Crystal  System  Theory  Remark  Result
amorphous carbon-doped silicon oxide (SiCOH) with a methyl/Si molar ratio of unity (represented by Si₂₂C₂₂O₃₃H₆₆)  one CO molecule  transition-state theory on r2SCAN+rVV10  not checked against measurements; the glass is a bond-switching model; may be too low, as a cell with no path isn't counted; uncertain by an order of magnitude or more; a real film may be far more permeable; in some cells a lower path may be missing, or the top is approximate, as no saddle converged, or what the saddle joins is unconfirmed  median log10 gas permeability over 4 cells (mol·m⁻¹·s⁻¹·Pa⁻¹, dilute limit, 25 °C) -18.0; median log10 gas permeability over 4 cells (mol·m⁻¹·s⁻¹·Pa⁻¹, dilute limit, 200 °C) -16.8; median log10 gas permeability over 4 cells (mol·m⁻¹·s⁻¹·Pa⁻¹, dilute limit, 400 °C) -16.1
silicon-rich hydrogenated amorphous silicon nitride (SiN:H) with 13% H (modelled as Si52N56H16)  one H2O molecule  transition-state theory on rev-vdW-DF2 on r2SCAN+rVV10 geometries  not checked against measurements; the glass is a bond-switching model; may hold only below about 10^4 Pa; for the intact gas, which may also react with the glass; may be too low, as a cell with no path isn't counted; uncertain by an order of magnitude or more; a real film may be far more permeable  log10 of the permeability in mol/(m s Pa) (dilute gas, 25 °C, median from one cell) -88.0
amorphous SiO2 of low density  one H2O molecule, at one cell's bottleneck, centred 3.02 Å from the nearest atom of the undisturbed glass, closest contact H to O 2.19 Å  transition-state theory on r2SCAN+rVV10  not checked against measurements; the glass is a bond-switching model; may hold only below about 10^5 Pa; what the saddle joins is unconfirmed; a lower path may be missing; the top is approximate, as no saddle converged; uncertain by an order of magnitude or more; a real film may be far more permeable  decadic logarithm of the gas permeability coefficient in mol·m⁻¹·s⁻¹·Pa⁻¹ for that cell at infinite dilution and 25 °C -10.7
amorphous SiOCN with 11% H (modelled as Si40O40N18C10H14)  one CO2 molecule, at one cell's bottleneck, in a ring of 11 Si, 1 C, 3 N and 7 O atoms, centred 2.17 Å from the nearest atom of the undisturbed glass, closest contact C to H 2.32 Å  transition-state theory on r2SCAN+rVV10  not checked against measurements; the glass is a bond-switching model; may hold only below about 10^3 Pa; for the intact gas, which may also react with the glass; uncertain by an order of magnitude or more; a real film may be far more permeable  decadic logarithm of the gas permeability coefficient in mol·m⁻¹·s⁻¹·Pa⁻¹ for that cell at infinite dilution and 25 °C -15.4
amorphous SiO2 with one OH group to six Si (modelled as Si36O75H6)  one CH4 molecule, at one cell's bottleneck, centred 0.54 Å from the nearest atom of the undisturbed glass, closest contact H to O 2.27 Å  transition-state theory on r2SCAN+rVV10  not checked against measurements; the glass is a bond-switching model; uncertain by an order of magnitude or more; a real film may be far more permeable  decadic logarithm of the gas permeability coefficient in mol·m⁻¹·s⁻¹·Pa⁻¹ for that cell at infinite dilution and 25 °C -30.6; decadic logarithm of the gas permeability coefficient in mol·m⁻¹·s⁻¹·Pa⁻¹ for that cell at infinite dilution and 200 °C -24.7; decadic logarithm of the gas permeability coefficient in mol·m⁻¹·s⁻¹·Pa⁻¹ for that cell at infinite dilution and 400 °C -21.6
fluorosilicate glass (SiOF) with 7% F (modelled as Si36F8O68)  one Ne atom, at one cell's bottleneck, in a ring of 7 Si and 7 O atoms, centred 2.04 Å from the nearest atom of the undisturbed glass, closest contact Ne to O 2.49 Å  transition-state theory on r2SCAN+rVV10  not checked against measurements; the glass is a bond-switching model; uncertain by an order of magnitude or more; a real film may be far more permeable  decadic logarithm of the gas permeability coefficient in mol·m⁻¹·s⁻¹·Pa⁻¹ for that cell at infinite dilution and 25 °C -17.2; decadic logarithm of the gas permeability coefficient in mol·m⁻¹·s⁻¹·Pa⁻¹ for that cell at infinite dilution and 200 °C -15.9; decadic logarithm of the gas permeability coefficient in mol·m⁻¹·s⁻¹·Pa⁻¹ for that cell at infinite dilution and 400 °C -15.2; decadic logarithm of the gas permeability coefficient in mol·m⁻¹·s⁻¹·Pa⁻¹ for that cell at infinite dilution and 900 °C -14.5
amorphous Si₄₀O₇₀ cell representing SiOₓ at x = 1.75  one Ar atom, at one cell's limiting aperture, a ring window of 7 Si and 7 O atoms, centered 1.96 Å from the closest atom of the undeformed glass, nearest contact Ar–O 2.60 Å  transition-state theory on r2SCAN+rVV10  not checked against measurements; the glass is a bond-switching model; uncertain by an order of magnitude or more; a real film may be far more permeable  decadic logarithm of the gas permeability coefficient in mol·m⁻¹·s⁻¹·Pa⁻¹ for that cell at infinite dilution and 200 °C -26.5; decadic logarithm of the gas permeability coefficient in mol·m⁻¹·s⁻¹·Pa⁻¹ for that cell at infinite dilution and 400 °C -22.8; decadic logarithm of the gas permeability coefficient in mol·m⁻¹·s⁻¹·Pa⁻¹ for that cell at infinite dilution and 900 °C -19.0
SiCO glass without hydrogen (carbon content 9 at.%, represented by Si₄₂C₁₀O₆₄)  one NH3 molecule  transition-state theory on rev-vdW-DF2 on r2SCAN+rVV10 geometries  not checked against measurements; the glass is a bond-switching model; may hold only below about 10^-3 Pa; for the intact gas, which may also react with the glass; uncertain by an order of magnitude or more; a real film may be far more permeable; in some cells a lower path may be missing  median log10 gas permeability over 5 cells (mol·m⁻¹·s⁻¹·Pa⁻¹, dilute limit, 25 °C) -23.9
hydrogenated amorphous silicon carbonitride (a-SiCN:H, 39 at.% H, Si₃₆N₂₂C₂₈H₅₄ cell)  one H2O molecule  transition-state theory on r2SCAN on r2SCAN+rVV10 geometries  not checked against measurements; the glass is a bond-switching model; may hold only below about 10^3 Pa; for the intact gas, which may also react with the glass; uncertain by an order of magnitude or more; a real film may be far more permeable  median log10 gas permeability over 5 cells (mol·m⁻¹·s⁻¹·Pa⁻¹, dilute limit, 25 °C) -19.1
bridged organosilica glass (SiCOH) with 25% CH₂ and 75% O bridges (simulated as Si₃₂C₁₆O₄₈H₃₂)  one triplet O2 molecule, bottleneck of one cell, d(center–nearest atom) = 1.78 Å in the unperturbed host, guest–host d_min = 2.22 Å for O···H  transition-state theory on r2SCAN+rVV10  not checked against measurements; the glass is a bond-switching model; the search can miss sites where the gas takes an electron or reacts; uncertain by an order of magnitude or more; a real film may be far more permeable  decadic logarithm of the gas permeability coefficient in mol·m⁻¹·s⁻¹·Pa⁻¹ for that cell at infinite dilution and 25 °C -15.9; decadic logarithm of the gas permeability coefficient in mol·m⁻¹·s⁻¹·Pa⁻¹ for that cell at infinite dilution and 200 °C -15.4; decadic logarithm of the gas permeability coefficient in mol·m⁻¹·s⁻¹·Pa⁻¹ for that cell at infinite dilution and 400 °C -15.1
hydrogenated amorphous silicon carbonitride (a-SiCN:H, 21 at.% H, Si₄₆N₃₂C₂₆H₂₈ cell)  one H2O molecule, bottleneck site of one cell, centred 1.42 Å from the nearest atom of the original gas-free glass, encircled by 9 Si, 4 C and 5 N ring atoms, nearest contact hydrogen to hydrogen at 1.71 Å  transition-state theory on r2SCAN+rVV10  not checked against measurements; the glass is a bond-switching model; may hold only below about 10^1 Pa; for the intact gas, which may also react with the glass; uncertain by an order of magnitude or more; a real film may be far more permeable  decadic logarithm of the gas permeability coefficient in mol·m⁻¹·s⁻¹·Pa⁻¹ for that cell at infinite dilution and 25 °C -38.6
Si₃N₄ glass  one Kr atom, at one cell's limiting aperture, a ring window of 6 Si and 6 N atoms, centered 1.71 Å from the closest atom of the undeformed glass, nearest contact Kr–N 2.45 Å  transition-state theory on r2SCAN+rVV10  not checked against measurements; a learned potential made the glass; bonds of the glass change; uncertain by an order of magnitude or more; a real film may be far more permeable  decadic logarithm of the gas permeability coefficient in mol·m⁻¹·s⁻¹·Pa⁻¹ for that cell at infinite dilution and 25 °C -161.6; decadic logarithm of the gas permeability coefficient in mol·m⁻¹·s⁻¹·Pa⁻¹ for that cell at infinite dilution and 200 °C -107.3; decadic logarithm of the gas permeability coefficient in mol·m⁻¹·s⁻¹·Pa⁻¹ for that cell at infinite dilution and 400 °C -79.8; decadic logarithm of the gas permeability coefficient in mol·m⁻¹·s⁻¹·Pa⁻¹ for that cell at infinite dilution and 900 °C -52.1